TaNiRhPd in Pmmm
functional: DFT-r2SCAN
average Bader volume per Ta atom: 12.6 Å^3
average Bader volume per Ni atom: 11.8 Å^3
average Bader volume per Rh atom: 15.8 Å^3
average Bader volume per Pd atom: 15.5 Å^3